{"formula": "additional B atom in a-Ta36Si14N50", "case": "in one cell, at the highest saddle of the easiest endless path, with nearby atoms N 1.54, N 1.57, Si 2.08, Ta 2.34, Ta 2.34, Ta 2.79 Å away", "xc": "DFT-r2SCAN", "remark": "a learned potential made the glass; no mode is imaginary here, as the unstable one also moves the host", "boron vibrational wavenumber in the fixed host (lowest of three modes) [cm-1]": 164, "frequency of the second-lowest of the three boron vibrational modes with the host held fixed [cm-1]": 617, "B vib. freq. (highest of 3, fixed host) [cm-1]": 707}
{"formula": "interstitial B beneath the Al-terminated (110) surface of γ-TiAl", "case": "indices of the four-atom cell, 1.5 B atoms/nm², most stable site up to 2.15 Å deep", "xc": "rev-vdW-DF2", "ν_min(B) (lowest of 3 modes, fixed host) [cm-1]": 590, "vibrational wavenumber of B in the frozen host (intermediate mode of three) [cm-1]": 619, "frozen-host frequency of the hardest of the three vibrational modes of the boron atom [cm-1]": 663}